potassium bromate (space group R3m) by r²SCAN → enthalpy of formation -0.67 eV atom⁻¹; vs expt.: formation enthalpy = -84.3 kcal/mol, or -0.731 eV/atom
aluminum metaphosphate (space group P-3c1) by r2SCAN+rVV10 → enthalpy of formation -2.58 eV atom⁻¹
Co4NaSe4 (space group Pmm2) by r²SCAN → enthalpy of formation -0.38 eV atom⁻¹
KLaC2O6 (space group Pmc2_1) by GGA-PBE → enthalpy of formation -2.15 eV atom⁻¹